Mg2Cu3Zn (R-3m) by r²SCAN => compression modulus 98 GPa
YMg$_{14}$Ti (Pm, No. 6) by r²SCAN => PDOS(E$_F$) of yttrium 4d orbitals per eV per atom of Y 1.10, PDOS(E$_F$) of titanium 3d orbitals per eV per atom of Ti 1.08
YAgSn$_2$ (P4/mmm, No. 123) by r²SCAN => width of the energy range where the principal components of Re ε differ in sign 0.00 eV, mean imaginary part of the interband dielectric function from 800 to 2500 nm 44
ordered Zr$_{0.5}$Ti$_{0.5}$ (Pmc2$_1$, No. 26) by r²SCAN => ε$_2$^inter(0.5 eV) 99, ε$_2$^inter(0.75 eV) 66, ε$_2$^inter(1 eV) 54, ε$_2$^inter(1.25 eV) 44, ε$_2$^inter(1.5 eV) 34, ε$_2$^inter(2 eV) 26